## Al2MoRh3 (space group #123)
MACE-MPA-0 (machine-learned potential) results
lowest optical phonon at the zone centre (negative if imaginary): 91.45 cm⁻¹

## Mg3Sc2O6 (space group R3m)
SevenNet-l3i5 (machine-learned potential) results
lowest optical phonon at the zone centre (negative if imaginary): 78.42 cm⁻¹